Within DFT (r2SCAN), a Pt_Nb center in ferroelectric LiNbO3 is found to have a Bader charge of the Pt atom (defect charge +5) of 2.34 e, a Bader charge of the Pt atom (defect charge +4) of 2.22 e, a Bader charge of the Pt atom (defect charge +3) of 2.17 e, a Bader charge of the Pt atom (defect charge +2) of 2.13 e, a Bader charge of the Pt atom (defect charge +1) of 2.03 e and a Bader charge of the Pt atom (defect charge 0) of 1.89 e.